DFT results

* hafnium telluride (HfTe₄) in P4/nmm, #129: DFT (r2SCAN) planar-surface αs 43 %, localised surface plasmon Q factor (−ε1/ε2) for 633 nm light 0.00, reflectance at 633 nm 50 %, luminous transmittance in daylight (10 nm film) 30 %